Calculations on C on Sb's site in orthorhombic Sb2Se3 in Pnma (on the 4c site with 5 Se neighbours at a mean 2.84 Å) with DFT-HSE06 (remark: not checked against measurements) yield a (0/-) CTL below the CBM of 0.14 eV.

With r2SCAN+rVV10//rev-vdW-DF2, we obtain for the reaction Al(C2H5)2(Cp)* → Al(C2H5)2* + (Cp)* on Al/Cu-terminated η2-CuAl(001) (axes b < c < a) (remark: the same calculation in rev-vdW-DF2 missed its lab check; an adsorbate's ring lies on the surface, and has nearly left its metal) a forward activation barrier from the adsorbed reactant of 0.21 eV.

With r2SCAN molecular dynamics, we obtain for one impact of a neutral 25 eV Xe atom on Si(100)-2×1 fully covered by F-Si-Si-F dimers (normal incidence, impact parameter 1.31 Å to Si (2.5 Å below the top) and 0.63 Å to another Si (3.9 Å below the top), slab at 0 K, depths below the host's highest atom, negative above it) (remark: one trajectory, not a mean) a ΔE_pot(t = 67.5 fs) of 2.77 eV, a ΔE_pot(t = 79.6 fs) of 5.85 eV, a ΔE_pot(t = 96.1 fs) of 10.46 eV, a ΔE_pot(t = 135.1 fs) of 16.16 eV, a ΔE_pot(t = 297.1 fs) of 17.23 eV and a ΔE_pot(t = 507.1 fs) of 14.64 eV.

Calculations on a C-on-N substitution paired with a Be-on-Al substitution in aluminum nitride (AlN) (q = +4, point group C1) with PBEsol at r2SCAN's lattice yield an average C–N bond length (2 bonds of the defect C, 72-site supercell, single k-point) of 1.397 Å and an average Be–N bond length (2 bonds of the defect Be, 72-site supercell, single k-point) of 1.676 Å.

Calculations on silicon–carbon bond rupture by F⁻ together with NH4⁺ in water for the Si(OH)F2–CH3 cluster representing a low-k organosilicate (reactants plus 3 explicit H2O, preformed etchant complex conc. 1 M, associative mechanism) with DLPNO-CCSD(T)/CBS//B3LYP-D4 plus ωB97M-V/SMD solvation (remark: this method missed its lab check) yield a largest free energy barrier at 25 °C measured from the reactants or any preceding minimum of 160.5 kJ mol⁻¹ and a log10(k_Eyring/s⁻¹) per bond at 25 °C with 1 mol/L pre-associated etchant of -15.3.

Calculations on the recoil ejection of Br from the surface of hydroxylated monoclinic HfO2(001), with 7.6 bridging OH per nm², then modified (OH replaced by Br: 0.9 per nm²) (single trajectory, topmost Br bonded to 1 surface Hf atom and given 5.766 eV of kinetic energy along the outward normal, 1.06 nm² supercell, T = 0 K) with r2SCAN molecular dynamics yield a backward pull on the Br atom 14.8 fs into the trajectory of 1.24 eV/Å, a backward pull on the Br atom 28.3 fs into the trajectory of 1.29 eV/Å, a backward pull on the Br atom 43.3 fs into the trajectory of 1.13 eV/Å, a backward pull on the Br atom 59.8 fs into the trajectory of 0.95 eV/Å and a backward pull on the Br atom 77.8 fs into the trajectory of 0.80 eV/Å.

Calculations on a near-interface Si dangling bond backed by three O, SiO2 on Si(110) (4.3 Å into the amorphous SiO2 from interface 2, total charge 0, reaction: Si-H + HCl → Si-Cl + H2) with HSE06 + transition-state theory with a kT/h prefactor (remark: one path at one site in one model; not checked against measurements) yield a base-10 logarithm of the reverse rate constant (s⁻¹) including zero-point energy at 125 °C of -19.7 and a base-10 logarithm of the reverse rate constant (s⁻¹) including zero-point energy at 400 °C of -6.2.

Calculations on the recoil ejection of N from the surface of initially bare Mo(100), then modified (added N: 15.2 per nm²) (kick along the outward normal to the N atom, which has 3 N-Mo bonds to the surface and is outermost, 0.79 nm² cell at 0 K, one trajectory after a recoil of 8.299 eV) with r2SCAN molecular dynamics yield a perpendicular kinetic energy E_⊥ of N at 5.23 fs of 6.44 eV, a perpendicular kinetic energy E_⊥ of N at 11.76 fs of 3.17 eV, a perpendicular kinetic energy E_⊥ of N at 21.47 fs of 1.40 eV, a perpendicular kinetic energy E_⊥ of N at 32.94 fs of 0.78 eV and a perpendicular kinetic energy E_⊥ of N at 52.46 fs of 0.45 eV.

Calculations on a Be-on-Si substitution in 4H-silicon carbide (4H polytype, charge -1, spin 1/2, on the hexagonal site of Si, about Cs symmetry, nucleus: Si with 4 C at 1.86 to 1.90 Å, 1.86 Å from the atom with the most spin) with r2SCAN on HSE06 geometries yield a site spin magnetisation (Voronoi-cell integration) of 0.002 electrons.

Calculations on cleavage along the (111) plane of strontium fluoride (SrF2) in No. 225 (fluorite lattice, both fracture surfaces ending in F layers, originally 1.67 Å apart) with DFT-r2SCAN yield a rigid decohesion energy at an opening of 0.15 Å of 0.047 J m-2, a rigid decohesion energy at an opening of 0.3 Å of 0.148 J m-2, a rigid decohesion energy at an opening of 0.41 Å of 0.232 J m-2, a rigid decohesion energy at an opening of 0.45 Å of 0.263 J m-2, a rigid decohesion energy at an opening of 0.6 Å of 0.374 J m-2 and a rigid decohesion energy at an opening of 0.8 Å of 0.503 J m-2.

Calculations on the band of the O-H stretch of weakly hydrogen-bonded OH bonded to Si (one mode per cell) at the reacting site after the step O-HfCl3* + H2Se → O-HfCl2(SeH)* + HCl (earlier: HfCl4 binds at O-H and loses Cl as HCl) on α-cristobalite SiO2(101) with 4.9 single silanols per nm² (1.6 nm² cell) with rev-vdW-DF2 (remark: not checked against measurements; the product may have lower forms) yield an IR intensity per cell from the dynamic dipole normal to the surface of 230 km/mol.

Calculations on cobalt aluminide (CoAl) in No. 221 (under uniaxial tension along [221], all other stress components relaxed) with DFT-r2SCAN (remark: run without spin, though a magnetic state lies lower at the highest stress) yield a separation of the cobalt–aluminum neighbours most extended by the load at 12.5% applied tensile strain of 2.730 Å and a separation of the cobalt–aluminum neighbours most extended by the load at 15% applied tensile strain of 2.790 Å.

With DFT-r2SCAN, we obtain for an O atom (bonded to 2 In and 2 Zn; 3.64 Å from the defect) at interstitial H (charge -1; as a hydroxyl; nearest metals Zn at 2.4 Å, In at 2.6 Å, In at 2.7 Å, Ga at 2.9 Å and Zn at 2.9 Å) in non-crystalline In–Ga–Zn oxide with [In]:[Ga]:[Zn] = 1:1:2 (remark: not checked against measurements; a learned potential made the glass; it may ionize in a larger cell; metals trap two of the electrons, and in HSE06 such forms are almost never as stable as charge +1; includes a lasting rearrangement of the glass; without the cell's charged background, about 0.2 eV higher per unit of positive charge; with the core hole its sign may differ) an initial-state oxygen 1s core-electron binding energy minus its mean value in the film without defects of -0.07 eV and an initial-state contribution to the O 1s binding energy shift, referenced to the same atom with no defect present of -0.08 eV.

With rev-vdW-DF2//r2SCAN+rVV10, we obtain for the etch step *YF + *O + HF(g) + HF(g) → *YF-F + *O-H + HF(g) (HF splitting its H-F bond over YF and O, with a second HF as the proton's relay) on fluorinated bixbyite Y2O3(111) at a bridging F coverage of 3.1 nm⁻² (at a site with one Y that starts bonded to O at 2.21, O at 2.27, O at 2.30, O at 2.32, O at 2.34 and F at 2.40 Å, 1.94 nm² cell) (remark: not checked against measurements; no saddle was found) a maximum energy increase from any state to any later state along the reaction path, counting desorption of 0.71 eV.

With DFT-r2SCAN, we obtain for SiGe (F-43m) with Be on 3.12% of the Si sites (7.3×10²⁰ cm⁻³) (ordered alloy, periodic array of neutral dopants, at the undoped r2SCAN lattice, no spin-orbit coupling) (remark: the same calculation in HSE06 missed its lab check) a theoretical ΔE_g (undoped host, same hole density, jellium background) of 0.032 eV, an optical effective mass for the same hole doping modelled by a uniform neutralising background instead of dopants of 0.349 m₀ and an unscreened plasma energy of the pristine host with as many holes and a uniform compensating background charge of 2.41 eV.

With harmonic transition-state theory on r2SCAN+rVV10//rev-vdW-DF2, we obtain for the reaction NH3* → NH2* + H* on Rh(211) precovered with 1.7 (Cp) per nm² (1.78 nm² cell) (remark: the same calculation in rev-vdW-DF2 missed its lab check on clean surfaces' barriers; the search may have missed a lower arrangement of the layer; any barrier to entering the layer is left out; the slab's lower magnetic state isn't used) a log10 of the reactive sticking coefficient at 300 °C, neglecting site blocking by the layer of -0.1.

Calculations on O_i point defect near the interface of a-HfO2 on a-In3GaZn2O8 (d = 5.1 Å from interface 1 into a-HfO2, first shell: 3 Hf / 1 O (charge +2), 3 Hf (charge -2)) with DFT-HSE06 (remark: one site in one model; a metastable level; includes a wider rearrangement of the stack; the defect moves or rebonds away from this site; this method missed its lab check) yield a configuration coordinate displacement ΔQ for the -1/-2 transition of 5.7 amu^½ Å.

With transition-state theory on HSE06-D3(BJ)//r2SCAN+rVV10, we obtain for the reaction N-WF3(NH2)2* + NH3 → N-WF2(NH2)3* + HF (co-reactant's ligand exchange; following N-H* + WF6 → N-WF5* + HF and then N-WF5* + NH3 → N-WF4(NH2)* + HF and then N-WF4(NH2)* + NH3 → N-WF3(NH2)2* + HF; the grafted W is bonded to one N of the surface; one surface proton has also moved) on β-Si3N4(0001) slab with 6.0 NH2 and 6.0 NH surface sites per nm² (simulation cell of area 1.50 nm²) (remark: r2SCAN+rVV10 missed its lab check on barriers; a higher saddle may lie on the way; the products lie above the transition state; this method's largest rise lies between other states) a log10 of the number of barrier crossings per second per free site from the gas at 1 Torr and 100 °C of -2.3, a log10 of the number of barrier crossings per second per free site from the gas at 1 Torr and 200 °C of -1.2, a log10 of the number of barrier crossings per second per free site from the gas at 1 Torr and 300 °C of -0.4 and a log10 of the number of barrier crossings per second per free site from the gas at 1 Torr and 400 °C of 0.1.

Calculations on O_i point defect near the interface of a-Al2O3 on a-InGaZnO4 (on the a-Al2O3 side, 5.0 Å from interface 2, bonds: 1 O at charge +2, 3 Al at charge -2) with DFT-HSE06 (remark: one site in one model; its depth differs with its charge; this method missed its lab check) yield a Fermi-contact term A_iso for O-17, atom of highest spin density, q = -1 of -71.3 MHz.

Calculations on the etch step SOCl2(g) → Cl (on 4 Sr) + SOCl (on 1 O and 3 Sr), with the surface's Ti-O, Sr-O, Sr-O and Sr-O parted (SOCl2 breaking its S-Cl bond) on pristine SrO-terminated (001) facet of SrTiO3 in its tetragonal phase (cell area 1.21 nm²) with r2SCAN+rVV10 yield a change in zero-point energy from the separated reactants to the product of 0.05 eV.

With r2SCAN on HSE06 geometries, we obtain for a Cl-on-O substitution paired with a C-on-Al substitution in alpha-aluminium oxide (charge +1, spin 1/2, about C1 symmetry, nucleus: Al with 6 O at 1.81 to 2.04 Å, 3.03 Å from the atom with the most spin) an e²qQ/h of ²⁷Al of 3.60 MHz and a site spin magnetisation (Voronoi-cell integration) of 0.008 electrons.

Calculations on the Si-O bond-breaking step in the wet etch of Si(OSiH3)2(CH3)-OSiH3 (cluster model of an organosilicate low-k dielectric) by aqueous HF2⁻ with NH4⁺ (reactants plus 3 explicit H2O, preformed etchant complex conc. 1 M, associative mechanism) with ωB97M-V/C-PCM//B3LYP-D4 (remark: this method missed its lab check; the change with temperature is unreliable) yield a log10(k_Eyring/s⁻¹) per bond at 80 °C with 1 mol/L pre-associated etchant of 1.3.

With HSE06 ΔSCF on r2SCAN geometries, we obtain for an O atom (neighbours Ga at 1.88 Å (which has 4 O), Ga at 1.89 Å (4 O), Zn at 1.99 Å (4 O); 2.38 Å from the defect) at an O vacancy holding one H (charge +1; as H on metal; the missing O was bonded to 2 Ga and 2 Zn; nearest metals Ga at 1.8 Å, Ga at 2.1 Å, Zn at 2.4 Å, Zn at 2.4 Å and Zn at 3.5 Å) in a-Ga-Zn-O (cation ratio Ga:Zn = 1:1) (remark: not checked against measurements; a learned potential made the glass; without the cell's charged background, about 0.2 eV higher per unit of positive charge) an O 1s binding energy relative to the average for oxygen in the defect-free film of 0.29 eV.

Calculations on perovskite SrZrO3 with 1 Al for Zr and 1 F for O in 8 formula units (lowest arrangement found, stress-free, space group P1, pseudocubic axes a ≤ b ≤ c, single domain at 0 K and fixed strain) with r2SCAN+rVV10 with PBEsol's Born charges and ε∞ (remark: not checked against measurements; the cell is polar, so this may be a frozen ferroelectric's response) yield an ε_r along c between E = −1 and +1 MV/cm of 36.6, a dielectric polarization induced by a c-axis bias of 1 MV/cm of the stiffer polarity of 3.15 μC cm⁻², a dielectric energy density at 1 MV/cm along the stiffer of the ±c directions of 1.57 J/cm³, an induced polarization at 1 MV/cm in the softer direction along the c axis of 3.16 μC cm⁻² and a U_stored (E = 1 MV/cm, E ∥ c, softer polarity) of 1.57 J/cm³.